DFT results

The reaction Sn(OH)* + F* + H2O(g) → Sn(OH)2* + HF(g) at a top Sn atom (originally bonded to 6 F) on SnF4(001) (1.65 nm² cell) was studied in r2SCAN+rVV10 (remark: not checked against measurements), where its energy change on ligand uptake equals -0.11 eV. The reaction Hf(C2H5)3* + F* + C2H6(g) → Hf(C2H5)4* + HF(g) at a top Hf atom (originally bonded to 6 F) on (1̄11) facet of HfF₄ (in-plane supercell area: 1.78 nm2) was studied in ωB97M-V//r2SCAN+rVV10 (remark: not checked against measurements), where its energy change on ligand uptake equals 2.94 eV. Within ωB97M-V//r2SCAN+rVV10, the reaction Ga* + F* + Zn(C2H5)2(g) → Ga(C2H5)* + ZnF(C2H5)(g) at the added Ga atom (originally bonded to 6 F) on GaF₃(011̄2) with a single GaF₃ unit added (in-plane supercell area: 2.01 nm2) (remark: not checked against measurements) is found to have an energy change on ligand uptake of -0.81 eV. The reaction Al* + F* + HCOOH(g) → Al(HCOO)* + HF(g) at a top Al atom (originally bonded to 3 F and 3 O) on fluorinated α-Al2O3(0001), with 10.2 F per nm² (in a rebuilt form of the surface, 1.37 nm² cell) was studied in r2SCAN+rVV10 (remark: not checked against measurements; the surface has many rebuilt forms, and lower ones may exist), where its energy change on ligand uptake equals -1.14 eV.